Simulation summary

| compound | system | method | remark | result |
|---|---|---|---|---|
| Mg_Ni substitution at the CSL Σ5 (310)[001] symmetric tilt boundary in CaF2-structured NiSi2 | areal solute density 1/0.92 nm⁻² | PBEsol | not checked against measurements | segregation energy from a substitutional site in bulk NiSi2 (negative if bound) (most stable site) -2.86 eV |
| Ni substituting for Si at the coincidence NiSi2–α-quartz interface (Si-terminated NiSi2(111), O-terminated SiO2(0001)) | antisite defect on the most open Si site, 0.88 nm² of interface per antisite atom, 7:4 commensurate surface cells, in-plane rotation 19.1°, SiO2 strained 2.4% and 2.4% | r2SCAN | not checked against measurements; an idealized interface, with no sites tried inside the SiO2; the partner has distorted | segregation energy from a substitutional site in bulk NiSi2 (negative if bound) 2.06 eV |